(011̄2)-oriented corundum-type In₂O₃ surface, terminated by O over In, from the bulk band edges | r2SCAN | ionization potential 6.54 eV [measured: In2O3 (Ia-3): ionisation energy = 8.15 eV]
(101̄0)-oriented La₃CuSiS₇ surface (space group P6₃), terminated by S over S and La, from the bulk band edges | r2SCAN | ionization potential 5.59 eV